Q: What does r2SCAN+rVV10 give for a surface O atom (bonded to 3 Hf, and to Zr of the adsorbate; 1.2 Å below the adsorbate-free surface's top heavy atom) beside the adsorbed product of the step O-Zr(NMe2)3* + H2O → O-Zr(NMe2)2(OH)* + HNMe2 (earlier: Zr(NMe2)4 binds at O-H and loses NMe2 as HNMe2) on hydroxyl-covered monoclinic HfO2(-111) with OH densities of 2.3 nm⁻² (terminal) and 2.3 nm⁻² (bridging) (coverage 0.76 per nm²) (remark: the product may have lower forms)?
A: The O-Hf bond length (min) is 2.21 Å, the O-Hf bond length (max) is 2.28 Å and the interatomic distance of the O-Zr bond (substrate to adsorbate) is 2.18 Å.